First-principles data

SCAN+rVV10 predicts that the (10-11) surface of Ba<sub>2</sub>SeH<sub>2</sub> (No. 164) (17.3 Å film) has an ionization potential of 3.1 eV.